Computed values

Mn4O7F (Pc) by r2SCAN+U -> computed bandgap 0.0 eV
Ag₆Ca₃In₅ (Immm, #71) by DFT (r2SCAN) -> optical reflectivity R at 450 nm 60 %, optical reflectivity R at 550 nm 67 %, optical reflectivity R at 633 nm 65 %, optical reflectivity R at 650 nm 66 %
Ba₂PtRh (R3m, #160) by r2SCAN+rVV10 -> wavelength of the reflectance dip 570 nm, dip reflectance 41 %
Au₃GaInSb (P2₁/m, #11) by DFT (r2SCAN) -> per-atom electron population of the occupied Sb(5p) states 3.3, antimony 5p band centre (filled states only, Fermi level at zero) -3.62 eV
CaPbCoF6 (P-31c) by hybrid DFT (HSE06) -> computed bandgap 5.1 eV
HoN₄PmTb₂ (P2/m, #10) by hybrid DFT (HSE06) (remark: 4f levels left out) -> computed direct gap Eg^dir 0.74 eV
Au₂NiTi (Pmmn, #59) by DFT (r2SCAN) -> DOS at EF 0.48 per eV per atom
Cl₇Cu₂Pb₂ (C2/m, #12) by r2SCAN+U+rVV10 -> formation energy -1.0 eV atom⁻¹
Cu₂NiP (R3m, #160) by DFT (r2SCAN) -> mean atomic volume 12 Å³ per atom
AsIrSb (P2₁/c, #14) by DFT (r2SCAN) -> elastic tensor component C44 88.5 GPa, elastic tensor component C55 83.4 GPa, elastic tensor component C66 111 GPa, elastic tensor component C15 14.4 GPa, elastic tensor component C25 -19.6 GPa, elastic tensor component C35 -21.8 GPa
Cs₂F₆HgZn (Fm3̄m, #225) by DFT (r2SCAN) -> average Cs Bader charge 0.92 e, average Hg Bader charge 1.30 e, average Zn Bader charge 1.52 e, average F Bader charge -0.78 e
Cu₃Gd₃Sb₄ (I4̄3d, #220) by DFT (r2SCAN) -> energy above the convex hull 0.0 meV per atom, cohesive energy per atom 4.22 eV atom⁻¹, theoretical density 8.59 g/cc, formation energy with SOC -0.824 eV atom⁻¹